r2SCAN+rVV10 predicts that the reaction Zn-O + HCl → Zn-Cl + H-O of one molecule with one Zn-O bond in amorphous InGaZnO4 (at one 1.95 Å bond picked as typical, with the attacked Zn bonded to 4 O, and the leaving O to 2 Zn and 2 In at angles of 93°, 93° and 127° to the bond) (remark: this method missed its lab check on reaction energies; a learned potential made the glass; other bonds change too; the search is unsure in glasses with a metal; the molecule falls apart with no barrier; the attacked bond doesn't fully break) has a free energy of reaction (each gas at 1 bar, 25 °C) of 1.75 eV, a free energy of reaction (each gas at 1 bar, 400 °C) of 2.35 eV and a free energy of reaction (each gas at 1 bar, 900 °C) of 3.13 eV.